DFT results

Ti3B4 (Immm, #71) | DFT-PBE | magnetic moment 0.00 Bohr magnetons per atom
RbCsTe3 (Cmc2_1, #36) | r2SCAN+rVV10 | magnetic moment 0.00 Bohr magnetons per atom
Fe4Na3O8 (P1, #1) | r2SCAN+rVV10 | magnetic moment 0.07 Bohr magnetons per atom
Os3V4Si (Im-3m, #229) | DFT (r2SCAN) | magnetic moment 0.61 Bohr magnetons per atom
SnCu2Cs2Se4 (Cm, #8) | hybrid DFT (HSE06) | magnetic moment 0.00 Bohr magnetons per atom
C14 Be2W (P6_3/mmc, #194) | DFT-PBE | magnetic moment 0.00 Bohr magnetons per atom
Na2HfF6 (R3) | hybrid DFT (HSE06) | magnetic moment 0.00 Bohr magnetons per atom
Au2Mg4P3 (R-3m, #166) | DFT (r2SCAN) | magnetic moment 0.00 Bohr magnetons per atom
NiNa2F4 (P2_1/c, #14) | DFT (r2SCAN) | magnetic moment 0.00 Bohr magnetons per atom
SnZn2Ca2N4 (R-3m, #166) | DFT (r2SCAN) | magnetic moment 0.00 Bohr magnetons per atom
Ga6Y (P4/nbm, #125) | DFT-PBE | magnetic moment 0.00 Bohr magnetons per atom
TiVCrAl (F-43m) | r2SCAN+rVV10 | magnetic moment 0.00 Bohr magnetons per atom
ScTl2CsCl6 (F-43m, #216) | r2SCAN+rVV10 | magnetic moment 0.00 Bohr magnetons per atom
PbAgTm (P-62m, #189) | DFT (r2SCAN) (remark: 4f moments left out) | magnetic moment 0.00 Bohr magnetons per atom
NiAuGe2 (P-3m1) | DFT (r2SCAN) | magnetic moment 0.00 Bohr magnetons per atom
Ir3Se2I5 (P-1, #2) | r2SCAN+D4 | magnetic moment 0.00 Bohr magnetons per atom
BaNa2SiO4 (P-1, #2) | DFT (r2SCAN) | magnetic moment 0.00 Bohr magnetons per atom
CdCa2P2 (Cmc2_1, #36) | DFT (r2SCAN) | magnetic moment 0.00 Bohr magnetons per atom
CaRu2As2 (I4/mmm) | r2SCAN+rVV10 | magnetic moment 0.00 Bohr magnetons per atom
KEuTiO4 (P4/nmm) | DFT (r2SCAN) | magnetic moment 0.86 Bohr magnetons per atom
Pt2AgCs3Te4 (Immm, #71) | DFT (r2SCAN) | magnetic moment 0.00 Bohr magnetons per atom
calcium metatantalate (CaTa2O6) (Cmc2_1, #36) | DFT (r2SCAN) | magnetic moment 0.00 Bohr magnetons per atom
Cr3Fe2S6 (P31m, #157) | DFT-PBE | magnetic moment 0.18 Bohr magnetons per atom
Nb3EuS6 (P6_322, #182) | DFT (r2SCAN) | magnetic moment 0.00 Bohr magnetons per atom
AcKRb2Cl6 (Fm-3m, #225) | r2SCAN+rVV10 | magnetic moment 0.00 Bohr magnetons per atom
Ca2YTe3 (P63/mcm) | DFT-PBE | magnetic moment 0.00 Bohr magnetons per atom
CaSiO4H3Cl (P3, #143) | r2SCAN+rVV10 | magnetic moment 0.00 Bohr magnetons per atom
FeMoB (Pnma, #62) | DFT (r2SCAN) | magnetic moment 0.00 Bohr magnetons per atom
Rb2Ag7 (P-3m1) | DFT (r2SCAN) | magnetic moment 0.00 Bohr magnetons per atom
InBa2AgO4 (P4/mmm, #123) | r2SCAN+rVV10 | magnetic moment 0.00 Bohr magnetons per atom
Y2Pt3Si (Cmce) | DFT (r2SCAN) | magnetic moment 0.00 Bohr magnetons per atom
tetragonal potassium copper trifluoride (I4/mcm, #140) | HSE06+D3 | magnetic moment 0.00 Bohr magnetons per atom